Computed values

| Formula | Case | Theory | Remark | Result |
|---|---|---|---|---|
| aqueous oxidation of the Ge-Ge bond of Ge(GeH3)(SiH3)(OH)-GeH3 (a cluster model of SiGe) by HO2⁻ | oxidation in a single elementary step, 1 molar etchant, 3 more waters included explicitly | PBE0-D3(BJ)/SMD//B3LYP-D4 | this method missed its lab check; ωB97M-V's barriers for Ge and SiGe are far above those from measured etch rates | Gibbs energy barrier at 25 °C (largest rise from the reactants or any minimum reached first) 71.0 kJ/mol; log10 of the Eyring rate per bond in s⁻¹ (25 °C, 1 mol/L of etchant) 0.4 |
| a-SiO2 (4.1 OH/nm²) | reaction O-H* + Ru(EtCp)2 → O-Ru(EtCp)* + EtCpH (Ru(EtCp)2 = bis(ethylcyclopentadienyl)ruthenium) at a full inhibitor layer of butanoic acid (bound by nPrCOOH + OH* → C4H7O2* + H2O; 3.4 per nm²), less one molecule per cell,, 1.45 nm² supercell, gas pressure 10 Pa | transition-state theory on HSE06-D3(BJ)//r²SCAN+rVV10 | not checked against measurements; an unconfirmed saddle; one patch of a glass that a learned potential made; the slab has a lower form; with estimated vibrations | Arrhenius activation energy of the reaction from the adsorbed state (250 °C) 2.17 eV; log10 of the rate constant of the reaction from the adsorbed state in s⁻¹ (250 °C) -9.8; log10 of the reverse rate constant in s⁻¹ (250 °C) 7.3; log10 of the reaction probability per collision (250 °C) -21.5 |
| H diffusion into the Si-terminated CoSi2(111) surface | H areal density 2.0 nm⁻², initial state: most stable subsurface site ≤ 2.58 Å deep, final state: most stable site 2.58–5.16 Å deep, no tunneling | rev-vdW-DF2 + harmonic transition-state theory | not checked against measurements; the thin clean slab is slightly more stable with its upper planes slid | log10 of the rate constant in s⁻¹ (200 °C) 10.3; log10 of the rate constant in s⁻¹ (300 °C) 10.9; log10 of the rate constant in s⁻¹ (400 °C) 11.3 |
| CFO on Mo(110) | - | optB88-vdW//rev-vdW-DF2 | the same calculation in rev-vdW-DF2 missed its lab check | formation energy (against H2O(g), CH4(g), HF(g) and H2(g)) 0.73 eV |